First-principles data

Al2 Ir5 Ru3 Ta6 [No. 107]; vdW-DF2; density of states within about 0.4 eV of the Fermi level: 0.724 states/eV per atom
LaZn2GaGe [P4/nmm], neutral Ge-on-Ga antisite, 40-atom cell; r2SCAN; density of states within about 0.4 eV of the Fermi level: 0.238 states/eV per atom
Ga1 Si2 Y2 [No. 127], point defect Y_Ga (q = 0), 30-atom simulation cell; LDA; density of states within about 0.4 eV of the Fermi level: 0.431 states/eV per atom
As1 Ga1 In1 N1 [No. 8], point defect P_N (next to 1 Ga and 3 In), 1 out of 8; r2SCAN; density of states within about 0.4 eV of the Fermi level: 0.118 states/eV per atom
Mg2 Pd3 Sc1 [No. 123], point defect Vac_Mg (q = 0), 48-atom simulation cell; r2SCAN; density of states within about 0.4 eV of the Fermi level: 0.419 states/eV per atom
Ag2 Al2 La1 [No. 139], point defect Zn_Ag, 1 out of 10; HSE06; density of states within about 0.4 eV of the Fermi level: 0.460 states/eV per atom
Hf2 Mo3 N6 Ti1 [No. 1], point defect Vac_Mo (q = 0) (site 3 of 3), 36-atom simulation cell; r2SCAN; density of states within about 0.4 eV of the Fermi level: 0.312 states/eV per atom
Fe1 Mn5 Ni4 [No. 83], point defect Fe_Mn (q = 0) (8-fold site), 30-atom simulation cell; r²SCAN+rVV10 (remark: doubtful: the cells may differ in a second way, such as a distortion that only some of them made, so their differences needn't come from the stated change); density of states within about 0.4 eV of the Fermi level: 0.478 states/eV per atom; spin polarisation near the Fermi level: -32.87 %
Hf1 Ru1 Si1 [No. 62]; vdW-DF-cx; density of states within about 0.4 eV of the Fermi level: 0.450 states/eV per atom
As1 Bi2 Se1 [No. 166]; LDA; density of states within about 0.4 eV of the Fermi level: 0.518 states/eV per atom
Ge1 Ni8 [No. 139]; r2SCAN; density of states within about 0.4 eV of the Fermi level: 1.036 states/eV per atom; largest spin moment on one atom: 0.587 μB
YZr2N3 [I4/mmm]; HSE06; density of states within about 0.4 eV of the Fermi level: 0.217 states/eV per atom
Ir5In2Sn5 [I4mm]; PBEsol (remark: doubtful: the average over energy may be far from the value at the Fermi level itself, and can even change the other way); density of states within about 0.4 eV of the Fermi level: 0.405 states/eV per atom
Co1 Fe6 Ni4 Pt1 [No. 8], point defect Vac_Fe (q = 0) (site 3 of 6), 36-atom simulation cell; r2SCAN; density of states within about 0.4 eV of the Fermi level: 0.698 states/eV per atom; spin polarisation near the Fermi level: -61.15 %; net spin moment of the cell: 64.35 μB; largest spin moment on one atom: 3.146 μB
In1 Nb3 [No. 223], point defect Ni_In, 1 out of 8; HSE06; density of states within about 0.4 eV of the Fermi level: 0.960 states/eV per atom
Al1 Cr8 Zr3 [No. 156], point defect Vac_Cr (q = 0) (site 2 of 4), 36-atom simulation cell; r2SCAN; density of states within about 0.4 eV of the Fermi level: 0.946 states/eV per atom
Nb1 Sn1 Ti1 Zn1 [No. 47], point defect Pb_Sn, 1 out of 8; r2SCAN; density of states within about 0.4 eV of the Fermi level: 0.480 states/eV per atom
ordered Hf0.5Ti0.5CuGe2 [No. 99], point defect Cu_Ti (q = 0), 32-atom simulation cell; HSE06; density of states within about 0.4 eV of the Fermi level: 0.302 states/eV per atom
MgGa5 [R32], neutral Ga vacancy (next to 10 Ga and 2 Mg), 24-atom cell; HISS; density of states within about 0.4 eV of the Fermi level: 0.322 states/eV per atom
CaMg2Pt [Pnma]; PBEsol; density of states within about 0.4 eV of the Fermi level: 0.477 states/eV per atom
Al1 Cu2 Ti1 [No. 225], point defect Fe_Ti, 1 out of 8; LDA; density of states within about 0.4 eV of the Fermi level: 0.493 states/eV per atom; spin polarisation near the Fermi level: -7.15 %; net spin moment of the cell: 4.136 μB; largest spin moment on one atom: 2.806 μB
Mo1 Pd1 Ta2 [No. 123], point defect Sc_Ta, 1 out of 16; PBEsol; density of states within about 0.4 eV of the Fermi level: 0.780 states/eV per atom
Ag2 Au3 [No. 83]; HSE06; density of states within about 0.4 eV of the Fermi level: 0.218 states/eV per atom
Ge4 Nb1 Ni3 Ti4 [No. 6], point defect Cu_Ni (3-fold site), 1 out of 6; HSE06; density of states within about 0.4 eV of the Fermi level: 0.453 states/eV per atom
Al1 Au3 Ca2 Ga4 [No. 21], point defect Sn_Ga (site 2 of 3), 1 out of 12; MS-B86bl; density of states within about 0.4 eV of the Fermi level: 0.381 states/eV per atom
PtCu2Al2 [P3m1], neutral Pt vacancy, 30-atom cell; r²SCAN+SOC; density of states within about 0.4 eV of the Fermi level: 0.341 states/eV per atom
Li3 Ni4 Sc8 Zn1 [No. 139]; r2SCAN; density of states within about 0.4 eV of the Fermi level: 0.736 states/eV per atom; energy of mixing from LiSc2Ni and ZnSc2Ni in the P4/mmm structure: 4.212 meV/atom
Ge3 Si1 Ti1 W1 [No. 5], point defect Si_Ge (q = 0) (next to 7 Ge, 2 Si, 2 Ti and 3 W), 36-atom simulation cell; r2SCAN; density of states within about 0.4 eV of the Fermi level: 0.354 states/eV per atom
ordered W1.5Mo1.5Al [No. 155], point defect Ge_Al, 1 out of 8; r²SCAN+rVV10; density of states within about 0.4 eV of the Fermi level: 0.407 states/eV per atom
La1 Rh1 Sn5 [No. 123], point defect Vac_Sn (q = 0) (12-fold site), 28-atom simulation cell; optB88-vdW; density of states within about 0.4 eV of the Fermi level: 0.486 states/eV per atom
Bi3 Y4 [No. 220]; r²SCAN+SOC; density of states within about 0.4 eV of the Fermi level: 0.940 states/eV per atom
Hf3Ni4As4 [P1]; PBEsol; density of states within about 0.4 eV of the Fermi level: 0.359 states/eV per atom